DFT results

## cubic YSc3O6 [Ia-3], interstitial O (O_i)
DFT-HSE06 results
spectral width of the emission at room temperature (e⁻ capture, initial q = +1): 0.90 eV